Formula, System, Functional, Remark, Result
"bare cubic TaN(100), distorted", "reaction C2H3O2* + H2 → AcOH + H* at a full inhibitor layer of acetic acid (bound by AcOH → C2H3O2* + ½ H2; 5.2 per nm²), 1.54 nm² cell", RPBE//r²SCAN+rVV10, r2SCAN+rVV10 missed its lab check on layers' densities and losses; the ideal slab's distortion is peculiar to this cell, reaction energy (from the separated reactants to the adsorbed products) 1.15 eV
"disordered RuO2 layer on Ru(0001), with 3.8 OH per nm² (a model of ruthenium's native oxide)", "reaction HfCl4 → HfCl3* + Cl* at a full inhibitor layer of 3-hexyne (bound by hexyne → C6H10*; 0.6 per nm²), 1.57 nm² cell, gas at 10 Pa", transition-state theory on r²SCAN+rVV10, not checked against measurements; one patch of a glass that a learned potential made; with estimated vibrations, "Arrhenius activation energy of the reaction from the adsorbed state (250 °C) 0.60 eV; log10 of the prefactor of the reaction from the adsorbed state in s⁻¹ (250 °C) 13.1; log10 of the rate constant of the reaction from the adsorbed state in s⁻¹ (250 °C) 7.3; log10 of the reverse rate constant in s⁻¹ (250 °C) 12.6; log10 of the forward rate per site in s⁻¹, ignoring the reverse reaction (250 °C) 4.1"
bare Ru(0001) surface, "reaction Hf(NMe2)4 → C8H23HfN4* + H* (by C-H scission; Hf(NMe2)4 = tetrakis(dimethylamido)hafnium) at a full inhibitor layer of p-toluidine (bound by toluidine → C7H8N* + ½ H2; 1.9 per nm²), 1.57 nm² cell", optB88-vdW//r²SCAN+rVV10, not checked against measurements, reaction energy (from the separated reactants to the adsorbed products) -0.02 eV
pristine (100) surface of TiN, "reaction [C8H17S]* + Ru(tmm)(CO)3 → [C8H17S]Ru(tmm)(CO)2* + CO (Ru(tmm)(CO)3 = tricarbonyl(trimethylenemethane)ruthenium) at a full inhibitor layer of 1-octanethiol (bound by OctSH → C8H17S* + ½ H2; 5.6 per nm²), less one molecule per cell,, 1.78 nm² cell", optB88-vdW//r²SCAN+rVV10, "not checked against measurements; from a constrained structure, not a true saddle; the reference layer relaxed to a lower form", transition-state energy (relative to the separated reactants) 2.80 eV